First-principles data

RPBE gives the (010) surface of Zn12ScZrTi4O7N11 (space group Pc) an adsorption energy of C by RPBE of 3.74 eV. r2SCAN meta-GGA predicts that Pd9Te8 (space group Fm-3m) has a volume of 24.4 Å³ per atom. r2SCAN meta-GGA gives Co3RuPd2 (space group P4/mmm) a volume of 13.0 Å³ per atom. r2SCAN meta-GGA predicts that Ga2S3 (space group Cmc21) has a magnetic moment of 0.00 μB per atom.